Simulation summary

Q: What does HSE06 ΔSCF on r2SCAN+rVV10 geometries give for a surface Hf atom (bonded to 7 O; 1.5 Å below the adsorbate-free surface's top heavy atom) beside reacted Ta(NtBu)(NEt2)3 (turned into C16H40N4Ta (with H from the slab, on O)) on hydroxylated monoclinic HfO2(-111), with 2.3 terminal OH and 2.3 bridging OH per nm² (coverage 0.57 per nm²) (remark: its lab check passed, but had no case like this; other products may be lower; less sure for a transition metal in a compound)?
A: The core-level Hf 4f7/2 binding-energy shift (relative to the substrate's own line) is -0.20 eV.